DFT results

PBE predicts that orthorhombic Cu5Ni5La2 (Amm2) (biaxially strained by -1.5% in the (001) plane) has an electronic DOS in a window of about ±0.4 eV centered on the Fermi energy of 0.539 states/eV per atom, an elastic strain energy of 4.124 meV/atom and an average in-plane stress (σxx + σyy)/2 (tensile > 0) of -2.842 GPa.